{"formula": "Cd4HgS3Te2", "sg": "Cm", "case": "(010) face, t_film = 6.5 Å", "xc": "DFT (r2SCAN)", "calculated smallest direct gap [eV]": 1.827}